crystal & symmetry & theory & remark & magnetic moment [μB/atom] & lab value \\
\hline
cubic Na$_4$Cu$_6$ZnP$_{16}$ & I-43m & PBEsol & - & 0.0 & - \\
Ba2CaH6 & Cmce & r²SCAN+rVV10 & - & 0.0 & - \\
monoclinic Ru$_2$Ta$_3$O$_{10}$ & P2$_1$/c & r2SCAN & the magnetic order is undecided & 0.1 & - \\
triclinic Ba$_3$Y$_2$MoO$_9$ & P-1 & r2SCAN & - & 0.0 & - \\
cubic Sr$_2$Mn$_2$OF$_6$ & Fd-3m & r²SCAN+rVV10 & - & 0.0 & - \\
cubic Eu$_3$Al$_2$Si$_3$O$_{12}$ & Ia-3d & r2SCAN & the magnetic order is undecided & 1.1 & - \\
pyrochlore neodymium iridate & - & r²SCANh & 4f moments left out; the magnetic order is undecided & 0.0 & - \\
spinel zinc cobaltite & - & r²SCAN+U & - & 0.0 & - \\
trigonal MgPdTeO$_6$ & P312 & r2SCAN & - & 0.0 & - \\
hexagonal MoGe$_2$ (molybdenum digermanide) & P6$_2$22 & r2SCAN & - & 0.0 & - \\
tetragonal ordered CdTe$_{0.5}$Se$_{0.25}$S$_{0.25}$ & I-42m & r²SCAN+rVV10 & - & 0.0 & - \\
monoclinic PdIrO$_4$ & P2/m & r2SCAN & - & 0.0 & - \\
trigonal BaMg$_3$GeBiF & P-3m1 & r²SCAN+rVV10 & - & 0.0 & - \\
orthorhombic KTlLa$_2$Th$_2$Ti$_2$O$_{12}$ & Pmma & r2SCAN & - & 0.0 & - \\
monoclinic Tl$_2$WO$_6$ & C2/c & HSE06 & - & 0.0 & - \\
rock-salt germanium(II) sulfide & Fm-3m & r²SCAN+rVV10 & - & 0.0 & - \\
ScNb3C3 & Pm-3m & r2SCAN & - & 0.0 & - \\
trigonal NiAs$_2$O$_6$ & P-31m & r2SCAN & - & 0.0 & - \\
hexagonal ThTeSe & P-62m & r²SCAN+rVV10 & - & 0.0 & - \\
orthorhombic OsGaAl & Fdd2 & r2SCAN & - & 0.0 & - \\
monoclinic Ag$_2$MgSn$_2$Cl$_8$ & C2/m & r²SCAN+rVV10 & - & 0.0 & - \\
hexagonal Mg$_2$Ru & P-62m & r2SCAN & - & 0.0 & - \\
hexagonal MnB$_2$ (manganese diboride) & P6/mmm & PBEsol & - & 0.0 & saturation moment per atom 0.0633 μB (AlB2 type) \\
orthorhombic Cu(NO$_3$)$_2$ (cupric nitrate) & Pmn2$_1$ & r²SCAN+U+rVV10 & - & 0.0 & - \\
triclinic Na$_8$Ca$_2$Zr$_{26}$N$_{39}$ & P1 & r2SCAN & - & 0.0 & - \\
trigonal Hf$_4$Ta$_2$TlPbB$_8$ & P3m1 & r2SCAN & - & 0.0 & - \\
hexagonal Ba$_5$Al$_5$Sn & P-6m2 & r2SCAN & - & 0.0 & - \\
tetragonal Ta$_3$W$_2$In & P4/nmm & r2SCAN & - & 0.0 & - \\
NbGeB & Cmcm & r2SCAN & - & 0.0 & - \\
triclinic MgNiZrTi$_3$O$_{10}$ & P-1 & HSE06 & - & 0.0 & - \\
tetragonal KVN$_2$ & I-42d & r²SCAN+rVV10 & - & 0.0 & - \\
KCu2NbS4 & Ama2 & r2SCAN & - & 0.0 & - \\